Calculated properties

formula; space group; functional; mean atomic volume [Å3/atom]
Pd-Au compound Pd7Au5; C2/m; OFR2; 15.7
titanium vanadium boride (TiVB4); Immm; r2SCAN meta-GGA; 8.1